{"formula": "LaYLu2O6", "sg": "P-3m1", "xc": "LDA", "enthalpy of formation [eV per atom]": -3.9}
{"formula": "Lu2ScAlO6", "sg": "P-6m2, #187", "xc": "PBE", "enthalpy of formation [eV per atom]": -3.4}
{"formula": "ordered Hg0.5Zn0.5Te", "sg": "P3m1, #156", "xc": "LDA", "enthalpy of formation [eV per atom]": -0.3}
{"formula": "Pt8In2P", "sg": "P4/mmm", "xc": "PET-OMAD-S (machine-learned potential)", "enthalpy of formation [eV per atom]": -0.4}
{"formula": "wurtzite GaAs", "sg": "P63mc", "xc": "RPBE", "enthalpy of formation [eV per atom]": -0.4, "measured": "GaAs (F-43m): formation enthalpy = -17 kcal/mol (298 K)"}
{"formula": "Pb2CdSn2Te5", "sg": "P4mm, #99", "xc": "LDA", "remark": "doubtful: it includes the strain energy of another functional's geometry", "enthalpy of formation [eV per atom]": -0.1}
{"formula": "ZrGa2", "sg": "Fddd, #70", "xc": "rSCAN", "remark": "doubtful: it includes the strain energy of another functional's geometry", "enthalpy of formation [eV per atom]": -0.4}
{"formula": "ZnGeSe2", "case": "nanosheet", "xc": "PBEsol", "enthalpy of formation [eV per atom]": -0.3}
{"formula": "AgIn3", "sg": "Cmmm, #65", "xc": "PBE", "remark": "doubtful: it includes the strain energy of another functional's geometry", "enthalpy of formation [eV per atom]": 0.1}
{"formula": "Co2P", "sg": "Fm-3m", "xc": "LDA", "enthalpy of formation [eV per atom]": -0.7, "measured": "Co2P (Pnma): formation enthalpy = -45 kcal/mol, or -0.65 eV/atom (298 K)"}
{"formula": "In2AlAs3", "sg": "I-4m2, #119", "xc": "r²SCAN", "enthalpy of formation [eV per atom]": -0.5}
{"formula": "Tb2Co2In", "sg": "P4/mbm", "xc": "PBE", "enthalpy of formation [eV per atom]": -0.3}
{"formula": "BaAu4Sb2", "sg": "R-3m", "xc": "PBE", "enthalpy of formation [eV per atom]": -0.4}
{"formula": "Na2SrSnS4", "sg": "I-42m, #121", "xc": "r²SCAN", "enthalpy of formation [eV per atom]": -1.4}
{"formula": "MoSiC2", "sg": "P-4m2, #115", "xc": "PET-MAD-S 1.6 (machine-learned potential)", "enthalpy of formation [eV per atom]": 0.3}
{"formula": "VPt2Se4Te2", "sg": "C2/m", "xc": "PBEsol", "enthalpy of formation [eV per atom]": -0.4}
{"formula": "NbW3S7Se", "sg": "P3m1, #156", "xc": "optB86b-vdW", "remark": "doubtful: it includes the strain energy of another functional's geometry", "enthalpy of formation [eV per atom]": -1.0}
{"formula": "ordered Sn1.5Ge0.5C", "sg": "P63mc, #186", "xc": "r²SCAN", "remark": "doubtful: it includes the strain energy of another functional's geometry", "enthalpy of formation [eV per atom]": 0.7}
{"formula": "KNaBr3", "sg": "R-3c, #167", "xc": "PBE", "enthalpy of formation [eV per atom]": -1.2}
{"formula": "ordered Si0.5Ge0.5O2", "sg": "F-43m, #216", "xc": "r²SCAN", "enthalpy of formation [eV per atom]": -2.3}
{"formula": "SnGe2Se3", "sg": "Cm, #8", "xc": "PBE", "enthalpy of formation [eV per atom]": -0.3}
{"formula": "NbVNi", "sg": "Amm2, #38", "xc": "PBE", "enthalpy of formation [eV per atom]": -0.2}
{"formula": "CuBiF4", "sg": "Cmmm, #65", "xc": "PBE", "enthalpy of formation [eV per atom]": -1.8}
{"formula": "TaSnS2Se2", "sg": "P3m1, #156", "xc": "PET-OMat-S (machine-learned potential)", "remark": "doubtful: it includes the strain energy of another functional's geometry", "enthalpy of formation [eV per atom]": -0.4}